Computed values

[DFT (r2SCAN)] AlGa2PAs2 (Imm2): formation energy per atom = -0.54 eV per atom
[DFT-PBE] ScBi2FeO6 (R3) (remark: doubtful: it includes the strain energy of another functional's geometry): formation energy per atom = -1.76 eV per atom
[DFT (r2SCAN)] ZrRuSi4 (Amm2) (remark: doubtful: it includes the strain energy of another functional's geometry): formation energy per atom = -0.39 eV per atom
[DFT-PBEsol] AlGaS3 (No. 155): formation energy per atom = -0.83 eV per atom
[DFT-PBEsol] ErTaC2 (No. 166): formation energy per atom = -0.53 eV per atom
[DFT-PBE] ReMoO6 (No. 11) (remark: doubtful: it includes the strain energy of another functional's geometry): formation energy per atom = -1.69 eV per atom
[PBE+D3(BJ)] Ge3SnC4 (P3m1): formation energy per atom = 1.01 eV per atom
[MACE-MPA-0 (machine-learned potential)] ordered Pd2Ge0.75Si0.25 (No. 25): formation energy per atom = -0.45 eV per atom
[DFT-PBE] Cs2SiTe4 (No. 2): formation energy per atom = -0.72 eV per atom
[LAK] LaScTa2O8 (I-4) (remark: doubtful: it includes the strain energy of another functional's geometry): formation energy per atom = -3.54 eV per atom
[DFT-PBE] PtNiGe (No. 6): formation energy per atom = -0.30 eV per atom
[WC] ordered TaSi0.5Ge0.5 (No. 47) (remark: doubtful: it includes the strain energy of another functional's geometry): formation energy per atom = -0.18 eV per atom